First-principles data

Q: What does G0W0 with the Wannier-Mott model (from r²SCAN) give for rutile O2Sn (P4_2/mnm) (remark: with the binding by the Wannier-Mott model)?
A: The theoretical optical gap by G0W0 and the Bethe-Salpeter equation is 3.26 eV and the energy of the lowest direct exciton by G0W0 and the Bethe-Salpeter equation is 3.26 eV.
As measured, it has a band gap of 3.6 eV (n-type).

Q: What does G0W0 with the Bethe-Salpeter equation (from r²SCAN) give for Ti2SnO6 (C2/c)?
A: The theoretical optical gap by G0W0 and the Bethe-Salpeter equation is 3.77 eV, the energy of the lowest direct exciton by G0W0 and the Bethe-Salpeter equation is 3.81 eV and the theoretical binding energy of the exciton that the optical gap counts is 0.64 eV.

Q: What does G0W0 with the Bethe-Salpeter equation (from r²SCAN) give for monoclinic Al6Ba3F2In8O35Si6 (C2)?
A: The theoretical optical gap by G0W0 and the Bethe-Salpeter equation is 3.83 eV, the energy of the lowest direct exciton by G0W0 and the Bethe-Salpeter equation is 3.83 eV and the theoretical binding energy of the exciton that the optical gap counts is 0.47 eV.

Q: What does G0W0 with the Bethe-Salpeter equation (from r²SCAN) give for monoclinic Ba2Na2O6 (C2/m)?
A: The theoretical optical gap by G0W0 and the Bethe-Salpeter equation is 4.38 eV, the energy of the lowest direct exciton by G0W0 and the Bethe-Salpeter equation is 4.38 eV and the theoretical binding energy of the exciton that the optical gap counts is 1.26 eV.

Q: What does G0W0 with the Bethe-Salpeter equation (from r²SCAN) give for orthorhombic calcium aluminum thorium oxide CaAl2ThO6 (Pmn2_1)?
A: The theoretical optical gap by G0W0 and the Bethe-Salpeter equation is 7.85 eV, the energy of the lowest direct exciton by G0W0 and the Bethe-Salpeter equation is 7.91 eV and the theoretical binding energy of the exciton that the optical gap counts is 0.75 eV.

Q: What does G0W0 with the Wannier-Mott model (from r²SCAN) give for orthorhombic GeO8Sn3 (Immm) (remark: with the binding by the Wannier-Mott model)?
A: The theoretical optical gap by G0W0 and the Bethe-Salpeter equation is 3.18 eV and the energy of the lowest direct exciton by G0W0 and the Bethe-Salpeter equation is 3.18 eV.

Task: estimate the G0W0 with the Bethe-Salpeter equation (from r²SCAN) result for triclinic AlBi2O12Sr4Y (P-1) (remark: estimated for the indirect exciton, with the direct one at 3.14 eV).
Answer: theoretical optical gap by G0W0 and the Bethe-Salpeter equation 3.03 eV

Task: estimate the G0W0 with the Bethe-Salpeter equation (from r²SCAN) result for double perovskite Ba2NbO6Sc (Fm-3m).
Answer: theoretical optical gap by G0W0 and the Bethe-Salpeter equation 4.07 eV, energy of the lowest direct exciton by G0W0 and the Bethe-Salpeter equation 4.07 eV and theoretical binding energy of the exciton that the optical gap counts 0.57 eV